{"compound": "Ca-doped wurtzite AlN with 18.8% cation substitution and compensating N vacancies on 6.25% of N sites", "system": "fully relaxed Al39Ca9N45 supercell, one special quasi-random structure", "method": "r²SCAN+rVV10", "longitudinal sound velocity v33^D [km/s]": 8.67}